At the r2SCAN+D3(BJ) level, Mo$_3$TaSSe$_7$ (space group Pm) shows a mean bond length between the Ta site and its 6 nearest neighbours of 2.559 Å. At the r2SCAN level, U2N2Te (space group I4/mmm) (+3.6% shear strain between [100] and [001]) shows a DOS within ~0.2 eV of E$_F$ of 0.510 states/eV per atom, a spin polarization around the Fermi energy of 100 % and a highest spin moment of any atom of 1.972 μ_B. According to PBEsol+D3, C$_9$H$_7$N$_3$OSe (space group P-1) (remark: doubtful) has an average electron effective mass of 4.82 m₀. At the HSE06+BSE level, selenious anhydride (SeO$_2$) (space group Cc) shows an E$_B$ of the lowest-lying direct exciton of 1.509 eV, a spectral position of the lowest-energy bright exciton of 3.280 eV and a BSE refractive index at 589 nm of 2.063. Measurements on SeO2 (P42/mbc) find a refractive index of 1.76 (at 589 nm). According to BEEF-vdW, Al$_3$FeMn$_2$ (space group P4/mmm) has a magnetization M of 0.00 μB per atom. According to PBEsol, Co$_3$CrV$_4$ (space group P4/mmm) (+1% biaxial strain in the (001) plane) has a cell volume per atom of 11.8 Å3/atom. At the SevenNet-l3i5 (machine-learned potential) level, copper cadmium germanium selenide (Cu$_2$CdGeSe$_4$) (space group Fmm2) shows a cell volume per atom of 23.9 Å3/atom. According to HSE06, CoLaGe$_6$ (space group P4/mmm) (remark: without LO-TO splitting) has a highest Γ-point phonon frequency of 216 cm-1.